Computed values

Q: What does HSE06 on r2SCAN geometries give for an H atom (neighbours Zn at 1.68 Å (which has 3 O), Zn at 1.74 Å (4 O); nearest O at 2.38 and 2.44 Å) with the most spin in its sphere at an O vacancy holding two H (charge +1; as two H on metals; the missing O was bonded to 2 In and 2 Zn; nearest metals In at 2.0 Å, In at 2.2 Å, Zn at 2.2 Å, Zn at 2.3 Å and Ga at 3.4 Å) in InGaZnO₄ (amorphous, low density, 5.24 g/cm³) (remark: a learned potential made the glass; this form is never the stable one in HSE06)?
A: The l = 0 component of the spin population in the atom's PAW augmentation sphere is 0.199 electrons.